Simulation summary

Within HSE06@PBE, a neutral Si antisite on the Ge site (Si_Ge) (site 4 of 5) in ordered Si0.5Ge0.5 (space group Imm2) (50-atom cell) is found to have a calculated largest spacing between adjacent energy levels near the Fermi level of 0.997 eV and a calculated ε(lowest unoccupied) − ε(highest occupied) of 0.997 eV. In experiments on Si0.5Ge0.5 (alloy, amorphous), the optical gap is 1.45 eV (film, hydrogenated a-Si,Ge:H, about 50 at.% Ge, glow discharge, Tauc plot). Within PBE+D3(BJ), ordered Ge0.5Si0.5O2 (space group Cmmm) is found to have a calculated largest spacing between adjacent energy levels near the Fermi level of 2.400 eV and a calculated ε(lowest unoccupied) − ε(highest occupied) of 2.400 eV. A neutral vacant Al site (Va_Al) (site 1 of 4) in InGa3Al2P2As4 (space group P1) (24-atom cell) was studied in PBE+D4, where its calculated largest spacing between adjacent energy levels near the Fermi level equals 0.754 eV and its calculated ε(lowest unoccupied) − ε(highest occupied) equals 0.000 eV. Within PBE0@PBE, a neutral Se antisite on the S site (Se_S) (site 4 of 4) in W3S4Se2 (space group P3m1) (36-atom cell) is found to have a calculated largest spacing between adjacent energy levels near the Fermi level of 1.885 eV and a calculated ε(lowest unoccupied) − ε(highest occupied) of 1.885 eV. Within PBE, a neutral Li interstitial (Li_i) in YScInN3 (space group P3m1) (24-atom cell) is found to have a calculated largest spacing between adjacent energy levels near the Fermi level of 1.321 eV and a calculated ε(lowest unoccupied) − ε(highest occupied) of 0.000 eV. Within HSEsol, an In-for-Al substitution (In_Al) (next to 3 As and 1 P) in ordered AlP0.5As0.5 (space group P3m1) (1 in 18) is found to have a calculated largest spacing between adjacent energy levels near the Fermi level of 2.379 eV and a calculated ε(lowest unoccupied) − ε(highest occupied) of 2.379 eV. Within PBE0, a neutral Si self-interstitial (Si_i) in ordered Ge0.25Si0.75 (space group P2/m) (32-atom cell) is found to have a calculated largest spacing between adjacent energy levels near the Fermi level of 1.126 eV and a calculated ε(lowest unoccupied) − ε(highest occupied) of 1.126 eV. Within r2SCAN, a neutral vacant N site (Va_N) (next to 3 Si) in HfSi5N8 (space group I-4) (28-atom cell) is found to have a calculated largest spacing between adjacent energy levels near the Fermi level of 1.198 eV and a calculated ε(lowest unoccupied) − ε(highest occupied) of 0.733 eV.